Simulation summary

Formula, Space group, System, Theory, Remark, Result
t-ZrO2:Y (P42/nmc) with 6.25% Y on the cation sublattice and 1.56% charge-compensating V_O on the O sublattice, -, "epitaxially strained to the (001) plane of the polar phase at 0% biaxial strain, in its own lowest-energy orientation, single Zr30Y2O63 SQS", DFT (PBEsol), the same calculation in r2SCAN+rVV10 missed its lab check, "average clamped static dielectric constant 49.4; strain-clamped static relative permittivity normal to the film, fourfold axis perpendicular to the film normal 64.3; smallest principal component of the clamped static dielectric tensor 21.4; median principal value of the static relative permittivity tensor, constant strain 58.2; largest eigenvalue of the static dielectric tensor at fixed strain 68.6"
diamond cubic Si, Fd-3m, "C_Si–Cr_i pair, charge 0, spin 2, about Cs symmetry, nucleus: Si with 4 Si at 2.35 to 2.38 Å, 5.02 Å from the atom with the most spin, mean of 2 alike", HSE06 hybrid DFT, the isotropic part lacks core polarization, ²⁹Si isotropic hyperfine coupling constant -5.35 MHz; b(²⁹Si) (A∥ = a + 2b) -0.39 MHz
cyclo[CCH(O)CH2CH2CCHCH2CH] adsorbed on Rh(111), -, -, RPBE//rev-vdW-DF2, the same calculation in rev-vdW-DF2 missed its lab check, "formation energy referenced to gas-phase H2O, CH4 and H2 10.74 eV"
wurtzite-type AlN with magnesium substituted on 25% and tungsten on 8.33% of the cation sites, -, "fully relaxed, single Al32Mg12W4N48 SQS", r²SCAN+rVV10, -, effective coordination number of N 3.7; mean bond length around N 1.915 Å
wurtzite GaN, -, "Ti_i, charge +3, spin 1/2, about Cs symmetry, nucleus: Ga with 4 N at 1.93 to 2.10 Å, 6.31 Å from the atom with the most spin", PBEsol on HSE06 geometries, "rough, as it's sensitive to the k-mesh; the isotropic part lacks core polarization", isotropic hyperfine parameter a(⁶⁹Ga) 6.27 MHz; dipolar hyperfine coupling T(⁶⁹Ga) (A∥ = A_iso + 2T) 0.56 MHz
aqueous-phase scission of the Si-O linkage by HF in the Si(CH3)3-OSiH3 cluster representing a low-κ SiCOH dielectric, -, "with 3 extra explicit water molecules and 1 M etchant, via an associative route", ωB97M-V/SMD//B3LYP-D4, this method missed its lab check, "ΔEel(separated reactants → reactant complex) -22.8 kJ/mol; electronic energy of the first transition structure (Si–F formation accompanied by 2 H transfers) measured from the reactants at infinite separation 46.0 kJ/mol; electronic energy of the adduct intermediate relative to the separated reactants 43.3 kJ/mol; electronic energy change from the separated reactants to the second transition state, in which the Si–O bond is cleaved and 2 H transfers take place 45.6 kJ/mol; relative electronic energy of the product complex (separated reactants set to zero) -36.9 kJ/mol"
amorphous InGaZnO4 generated with a cooling rate of 3 K/ps, -, "Zn atom (bonded to 4 O; to 5 O without the defect; 3.33 Å from the defect) at interstitial H (charge +1; as a hydroxyl; nearest metals Ga at 2.3 Å, Ga at 2.7 Å, In at 2.8 Å, Zn at 2.9 Å and In at 3.0 Å)", HSE06 on r²SCAN geometries, such values missed their lab check; a learned potential made the glass; includes a lasting rearrangement of the glass, C_Q (e²qQ/h) of ⁶⁷Zn 24.2 MHz
"Mo(110), with half a layer of O in threefold hollows (2×1)", -, "etch step *Mo + *OH + HF(g) → *Mo-F + H2O(g) (HF turning OH into H2O; once the site has reacted with 1 HF), simulation cell with a 1.12 nm² cross-section parallel to the surface", RPBE//r²SCAN+rVV10, not checked against measurements; a better way to the gas may need less; a lower path may exist, "overall energy barrier, desorption included (largest energy rise from any state to any later state) 0.53 eV"
reaction IrCp(CO)2(g) + 1/2 CH3CH2OH(g) → Ir(s) + CpH(g) + 1/2 CH3CHO(g) + 2 CO(g), -, -, optB88-vdW//rev-vdW-DF2, "this method missed its lab check, putting depositions too far uphill", reaction energy from total electronic energies 1.53 eV; ΔG at 200 °C with each gas at 1 bar -0.05 eV; ΔG at 300 °C with each gas at 1 bar -0.34 eV; ΔG at 400 °C with each gas at 1 bar -0.63 eV
amorphous In-Ga oxide (In:Ga = 1:1), -, "O atom (bonded to 2 In and 1 Ga; 3.55 Å from the defect) at an O vacancy (charge +2; the missing O was bonded to 1 In and 2 Ga; nearest metals Ga at 1.9 Å, In at 2.5 Å, Ga at 2.7 Å, In at 3.4 Å and Ga at 3.5 Å)", HSE06 on r²SCAN geometries, such values missed their lab check; a learned potential made the glass; includes a lasting rearrangement of the glass, C_Q(¹⁷O) 5.55 MHz
gas-phase dissociative ionization e⁻ + α-terpinene → C10H15 (SMILES C[C](C)C1=CC=C(C)CC1) + H⁺ + 2 e⁻, -, "parent molecule: 1-isopropyl-4-methyl-1,3-cyclohexadiene", r²SCAN-D4//ωB97X-D3(BJ), -, 0 K thermochemical limit for the reaction 16.54 eV
third transition state in the aqueous cleavage of the Si-O bond of Si(OSiH3)3-OSiH3 (a cluster model of SiO2) by HF with H3O⁺, -, "3 further explicit waters, etchant at 1 mol/L, its parts already together, associative path; at this point: Si-O breaks", B3LYP-D4/C-PCM, -, Si(central)–O(leaving) bond length 2.220 Å; imaginary frequency magnitude 89 cm^-1